Simulation summary

HSE06 predicts that Al2B2O7Zn in R32, #155 has a calculated smallest valence-to-conduction band separation at the same k-point of 6.01 eV.
r²SCAN+rVV10 gives MgO4Te in Pnc2, #30 an enthalpy of formation of -1.82 eV per atom.